First-principles data

Compound & Space group & Case & Theory & Remark & Result \\
\hline
Ni5GeAs2 & - & (001) thin film, ~11 Å thick, indexed on the ordered crystal's axes, outermost As replaced by Bi & HSE12s+SOC & - & density of states within about 0.2 eV of the Fermi level 0.314 states/eV per atom \\
Ta2VC2 (11-20) & R-3m & slab thickness = 6.1 Å & r2SCAN+SOC & - & density of states within about 0.2 eV of the Fermi level 0.671 states/eV per atom \\
MgPt2Zn2Ga2 (11-20) & R-3m & slab thickness = 8.6 Å & r2SCAN meta-GGA & - & density of states within about 0.2 eV of the Fermi level 0.341 states/eV per atom \\
Ba3SnN & P63/mmc & (11-20) surface, 15.1 Å film & r2SCAN meta-GGA & - & density of states within about 0.2 eV of the Fermi level 0.882 states/eV per atom \\
Nb2Se & P4/nmm & ultrathin sheet, 3 layers thick & rev-vdW-DF2 & - & density of states within about 0.2 eV of the Fermi level 0.652 states/eV per atom \\
LaSnSe & P4/nmm & - & BEEF-vdW & - & density of states within about 0.2 eV of the Fermi level 0.496 states/eV per atom \\
CrRh2 (1 0 1) & I4/mmm & slab thickness = 12.9 Å & r2SCAN meta-GGA & - & density of states within about 0.2 eV of the Fermi level 1.014 states/eV per atom \\
CoPtCuAl5 & - & (110) thin film, ~8 Å thick, outermost Al replaced by In & DFT-LDA & - & density of states within about 0.2 eV of the Fermi level 0.454 states/eV per atom \\
LaAg2Sn2 & I4/mmm & - & GGA-PBEsol & - & density of states within about 0.2 eV of the Fermi level 0.269 states/eV per atom; elastic constant C11 110.2 GPa; elastic constant C12 54.10 GPa; elastic constant C13 64.82 GPa; elastic constant C33 120.5 GPa; elastic constant C44 -10.68 GPa \\
LaAgCuGe2 & I-4m2 & (100) surface, 6.4 Å film & HSE06 hybrid DFT & doubtful & density of states within about 0.2 eV of the Fermi level 0.330 states/eV per atom \\
YPd2Si2 & - & (100) thin film, ~8 Å thick, outermost Pd replaced by Au & HSEsol & doubtful & density of states within about 0.2 eV of the Fermi level 0.375 states/eV per atom \\
NbW4 & C2/m & - & DFT-LDA & - & density of states within about 0.2 eV of the Fermi level 0.405 states/eV per atom \\
Ta5Mn4Rh (1 1 0) & P4/mmm & slab thickness = 8.5 Å & r2SCAN meta-GGA & - & density of states within about 0.2 eV of the Fermi level 0.695 states/eV per atom \\
IrNiSi (1 1 0) & F-43m & slab thickness = 3.8 Å & r2SCAN meta-GGA & - & density of states within about 0.2 eV of the Fermi level 1.151 states/eV per atom \\
CsCl-type ThSe (1 1 0) & - & slab thickness = 10.2 Å & r2SCAN+SOC & - & density of states within about 0.2 eV of the Fermi level 1.064 states/eV per atom \\
ZnIn8 & - & (100) thin film, around 10 Å thick, {110} surface in the parent cubic setting, substitutional Hg on the outermost In sites & mTASK & - & density of states within about 0.2 eV of the Fermi level 0.329 states/eV per atom \\
Ag4Al3 & R-3m & (11-20) surface, 7.2 Å film & SCAN+rVV10 & - & density of states within about 0.2 eV of the Fermi level 0.317 states/eV per atom \\
BaCaZnIn (1 1 0) & F-43m & slab thickness = 13.9 Å & PBEsol+D3 & doubtful & density of states within about 0.2 eV of the Fermi level 0.911 states/eV per atom \\
MoNi2Zn (1 1 0) & P4/mmm & slab thickness = 7.4 Å & GGA-PBEsol & - & density of states within about 0.2 eV of the Fermi level 0.721 states/eV per atom \\
ScAg2Zn (0 0 1) & Cmcm & slab thickness = 4.6 Å & r2SCAN meta-GGA & - & density of states within about 0.2 eV of the Fermi level 0.624 states/eV per atom \\
PdAu2Al6 (1 0 0) & Immm & slab thickness = 4.2 Å & HSE06 hybrid DFT & - & density of states within about 0.2 eV of the Fermi level 0.464 states/eV per atom \\
AgCu2Al4 (1 0 0) & I4mm & slab thickness = 4.1 Å & WC & doubtful: the cell's symmetry or starting geometry may have kept it from a lower structure & density of states within about 0.2 eV of the Fermi level 0.379 states/eV per atom \\
AgCu9 & Cmmm & (100) surface, 5.5 Å film & r2SCAN+SOC & - & density of states within about 0.2 eV of the Fermi level 0.329 states/eV per atom \\
Zr4AgZn & P4/mmm & - & r2SCAN meta-GGA & - & density of states within about 0.2 eV of the Fermi level 0.750 states/eV per atom \\